Calculated properties

With HSE06 ΔSCF on r2SCAN+rVV10 geometries, we obtain for an N atom (in C8H24N4Ta; bonded to 2 C and Ta; accepting an H bond from O; one of 4 alike) of the adsorbed product of the step O-H* + Ta(NMe2)5 → O-Ta(NMe2)4* + HNMe2 on OH-terminated α-cristobalite SiO2(101) bearing 4.9 single Si–OH groups per square nanometer (coverage 0.61 per nm²) (remark: not checked against measurements; the product may have lower forms) a core-level N 1s binding-energy shift (relative to N bonded to 2 C and Ta in gaseous Ta(NMe2)5, a mean over 5 such atoms) of 0.66 eV. With r2SCAN ΔSCF on r2SCAN+rVV10 geometries, we obtain for an N atom (in C3H8N; bonded to 2 C, and to 2 Mo of the surface) of reacted Zr(NEtMe)4 (split into C9H24N3Zr (on Mo and O) and C3H8N (on Mo)) on O-covered Mo(110) (0.50 ML, threefold sites, 2×1) (coverage 0.55 per nm²) (remark: not checked against measurements; other products may be lower) a core-level N 1s binding-energy shift (relative to N bonded to 2 C and Zr in gaseous Zr(NEtMe)4, after adding the adsorbate-free surface's work function) of 0.55 eV, an initial-state part of the N 1s shift (relative to N bonded to 2 C and Zr in gaseous Zr(NEtMe)4, after adding the adsorbate-free surface's work function) of 2.81 eV and a final-state (screening) part of the N 1s shift (relative to N bonded to 2 C and Zr in gaseous Zr(NEtMe)4, after adding the adsorbate-free surface's work function) of -2.26 eV. With HSE06 ΔSCF, we obtain for an N atom (bonded to 3 Ga at 1.84 to 1.85 Å; 0.0 Å from the defect's centre; 0.9 Å into the GaN from the interface at the N face (000-1) of GaN) at an N dangling bond (backed by three Ga) (charge -1; 0.9 Å into the GaN from the interface at the N face (000-1) of GaN) in a stack of Si3N4 on the polar faces of GaN (remark: atoms' shifts narrowly missed their lab check; one small model of the interface) a core-level N 1s binding-energy shift (relative to the same atom without the defect) of -2.46 eV. With PBEsol ΔSCF on r2SCAN+rVV10 geometries, we obtain for an N atom (bonded to 2 C and Si, and to Ti of the surface) of intact adsorbed trimethyl(pyrrolidino)silane on hydroxylated anatase TiO2(001) surface (4.7 terminal OH/nm²) (coverage 0.78 per nm²) (remark: not checked against measurements; the real surface's full reconstruction is left out; at best metastable, as a reacted form is lower) a core-level N 1s binding-energy shift (relative to N bonded to 2 C and Si in gaseous SiMe3(NC4H8)) of 0.48 eV. Calculations on a nearest-neighbor Zn_Ga–Be_i pair in wurtzite gallium mononitride (P63mc) (charge +1, atom: N with 1 Be at 1.66 Å, 3 Ga at 1.99 to 2.04 Å and 1 Zn at 2.16 Å, 1.7 Å from the defect) with HSE06 ΔSCF on r2SCAN geometries (remark: such values missed their lab check) yield a core-level N 1s binding-energy shift (relative to the perfect crystal) of 0.71 eV. With r2SCAN ΔSCF, we obtain for B on N's site next to Si on B's site in h-BN (P63/mmc) (at the measured lattice, charge -1, atom: N with 2 B at 1.42 to 1.44 Å and 1 Si at 1.69 Å, 1.7 Å from the defect) (remark: such values missed their lab check) a core-level N 1s binding-energy shift (relative to the perfect crystal) of -1.19 eV, an initial-state part of the N 1s shift (relative to the perfect crystal) of -1.01 eV and a final-state (screening) part of the N 1s shift (relative to the perfect crystal) of -0.18 eV.